First-principles data

* (110) B1 YN surface, 3.4 Å thick layer: GGA-PBEsol electron affinity 1.86 eV
* AlSb (F-43m), (110) surface, 4.4 Å film: HSE06@PBE electron affinity 3.48 eV; vs experiment: electron affinity = 3.65 eV (single crystal, (110) face, photoelectric threshold minus gap)
* (010) monoclinic GeSi2N4 surface (P2_1/m), 7.4 Å thick layer: HSE06@PBE electron affinity 4.49 eV
* (110) cubic InBi surface (F-43m), 9.5 Å thick layer: GGA-PBEsol electron affinity 3.93 eV
* MgPbO2 (P4/nmm), (100) surface, 4.0 Å film: HSE06@PBE electron affinity 2.76 eV
* (11-20) trigonal TiSiC2 surface (P3m1), 4.9 Å thick layer: GGA-PBE electron affinity 3.65 eV
* 2H-PbI2, sheet, 1-layer: PBE+D3(BJ) electron affinity 3.75 eV
* rhombohedral ordered GaSe0.5S0.5 (R3m), sheet, 3 layers thick: PBEsol+D3(BJ) (remark: doubtful) electron affinity 3.98 eV
* (11-20) rhombohedral GeSiCSn surface (R3m), 3.7 Å thick layer: GGA-PBE electron affinity 3.95 eV
* 1T-HfS2, sheet, 1-layer: r²SCAN+rVV10 electron affinity 5.13 eV
* (010) orthorhombic TiVO4 surface (Cmmm), 6.6 Å thick layer: GGA-PBE electron affinity 5.22 eV
* (11-20) rhombohedral ordered In0.5Al0.5P0.5As0.5 surface (R3m), 4.1 Å thick layer: RPBE+D3 electron affinity 3.48 eV